DFT results

## Zr3Ti3Ge2P in #189
mBEEF results
DOS within ~0.4 eV of EF: 0.460 states/eV per atom

## HfVS2Se2, sheet
LDA results
DOS within ~0.4 eV of EF: 0.535 states/eV per atom
spin polarisation of the electronic states near the Fermi level: 52.99 %
maximum site-projected spin moment: 0.993 μB

## PdCuIn2Sn4 in #10
r²SCAN results
DOS within ~0.4 eV of EF: 0.437 states/eV per atom

## BaScB2O6 in #148, neutral V_Ba, 40-site supercell
r²SCAN results
DOS within ~0.4 eV of EF: 0.506 states/eV per atom

## Y2FeC2 in #12, neutral V_C (next to 2 Fe), 30-site supercell
PBEsol results
DOS within ~0.4 eV of EF: 0.668 states/eV per atom
spin polarisation of the electronic states near the Fermi level: 3.11 %
total spin magnetic moment of the cell: 4.768 μB
maximum site-projected spin moment: 1.296 μB

## Zn3Ga3Al in #148, neutral Zn_Ga, 28-site supercell
r²SCAN results
DOS within ~0.4 eV of EF: 0.271 states/eV per atom

## Au4CuInSn6 in #1, neutral V_Sn (next to 4 Au and 2 Cu), 24-site supercell
r²SCAN results
DOS within ~0.4 eV of EF: 0.398 states/eV per atom

## MnTi3C2As2 in #156
OFR2 results
DOS within ~0.4 eV of EF: 0.441 states/eV per atom
spin polarisation of the electronic states near the Fermi level: -4.50 %
maximum site-projected spin moment: 2.126 μB

## ordered Ta0.5Nb0.5Mo6 in #148
r2SCAN+SOC results
DOS within ~0.4 eV of EF: 0.516 states/eV per atom

## Ba3SrLa2O6 in C2
r²SCAN results
DOS within ~0.4 eV of EF: 0.267 states/eV per atom
energy of mixing ΔE_mix (reference states: Ba2LaO3 and Sr2LaO3, both in space group Immm): 5.718 meV atom⁻¹

## HfNb2Se6, Sb_Nb in a sheet, substitution level 1/6
r2SCAN+SOC results
DOS within ~0.4 eV of EF: 0.380 states/eV per atom

## trigonal BaSi2 in #164, Na_Ba, with 11.1% sodium
PBEsol results
DOS within ~0.4 eV of EF: 0.352 states/eV per atom